| Crystal | Symmetry | Case | Method | Volume [Å³/atom] |
|---|---|---|---|---|
| CdZnS2 | I-42d | - | mBEEF | 22.6 |
| ordered BaYAgSTe1.5Se0.5 | Cm, monoclinic | - | r2SCAN meta-GGA | 28.7 |
| CoNiZnGe | I-4m2, tetragonal | - | HSE12s | 11.6 |
| Ca2ZrSnN4 | P2/m, monoclinic | at p = 4 GPa | MACE-MPA-0 (machine-learned potential) | 13.1 |